Calculated properties

When Ti4AlSiC2 (P-6m2) is calculated with vdW-DF-cx, the density of states N(E) averaged over approximately EF ± 0.4 eV is 0.401 states/eV per atom.